First-principles data

Task: estimate the DFT (PBEsol) result for NiCo2Si6 in No. 164 (sheared by +1.8% between the [1-100] and [11-20] axes).
Answer: electronic DOS in a window of about ±0.2 eV centered on the Fermi energy 0.236 states/eV per atom

Task: estimate the DFT (PBEsol) result for SrBaOsO4 in I4mm.
Answer: electronic DOS in a window of about ±0.2 eV centered on the Fermi energy 0.417 states/eV per atom

Q: What does DFT (PBE) give for HgNaH3 in No. 221?
A: The electronic DOS in a window of about ±0.2 eV centered on the Fermi energy is 0.114 states/eV per atom.

Task: estimate the r2SCAN meta-GGA result for 1H-AlCaSi.
Answer: electronic DOS in a window of about ±0.2 eV centered on the Fermi energy 0.324 states/eV per atom and average v_F 6.793 10⁵ m/s

Task: estimate the r2SCAN meta-GGA result for PbAg2Si in No. 194.
Answer: electronic DOS in a window of about ±0.2 eV centered on the Fermi energy 0.316 states/eV per atom

Q: What does DFT (PBEsol) give for PbOsAs2 in R3m (at 4 GPa)?
A: The electronic DOS in a window of about ±0.2 eV centered on the Fermi energy is 0.703 states/eV per atom and the average v_F is 4.388 10⁵ m/s.

Q: What does WC give for NiCo5 in No. 10 (ε_biax = +1.5% in the (001) plane, all other strains zero)?
A: The electronic DOS in a window of about ±0.2 eV centered on the Fermi energy is 1.118 states/eV per atom, the spin polarisation of the electronic states near the Fermi level is -72.70 % and the largest single-site spin moment (m_max) is 1.725 μ_B.

Task: estimate the optB88-vdW result for Ta3Nb2 in No. 139.
Answer: electronic DOS in a window of about ±0.2 eV centered on the Fermi energy 1.441 states/eV per atom

Q: What does r2SCAN meta-GGA give for MAX-phase GaTa2C?
A: The electronic DOS in a window of about ±0.2 eV centered on the Fermi energy is 0.367 states/eV per atom.

Task: estimate the DFT-LDA result for Ni2PtIrSi4 in No. 6 (uniaxially strained by +1% along [001]).
Answer: electronic DOS in a window of about ±0.2 eV centered on the Fermi energy 0.281 states/eV per atom

Q: What does WC give for Ni2Co4FeMn in No. 156 ((0001) plane strained biaxially by +2%)?
A: The electronic DOS in a window of about ±0.2 eV centered on the Fermi energy is 1.117 states/eV per atom, the spin polarisation of the electronic states near the Fermi level is -34.25 % and the largest single-site spin moment (m_max) is 2.489 μ_B.

Q: What does PBE+D3(BJ) give for NbMoS4 in No. 187 (cell parameters taken from MoReS4)?
A: The electronic DOS in a window of about ±0.2 eV centered on the Fermi energy is 0.411 states/eV per atom.

Q: What does DFT (PBEsol) give for V2C in No. 164 (cell parameters taken from Ta2C)?
A: The electronic DOS in a window of about ±0.2 eV centered on the Fermi energy is 1.025 states/eV per atom and the average v_F is 1.553 10⁵ m/s.

Q: What does DFT (PBEsol) give for TaWTiC3 in No. 156?
A: The electronic DOS in a window of about ±0.2 eV centered on the Fermi energy is 0.343 states/eV per atom.

Task: estimate the SCAN result for SnPbSbF in No. 38.
Answer: electronic DOS in a window of about ±0.2 eV centered on the Fermi energy 0.377 states/eV per atom and average v_F 6.671 10⁵ m/s

Task: estimate the DFT (PBE) result for ThCr2Si2-type LaCo2Si2 in I4/mmm.
Answer: electronic DOS in a window of about ±0.2 eV centered on the Fermi energy 0.737 states/eV per atom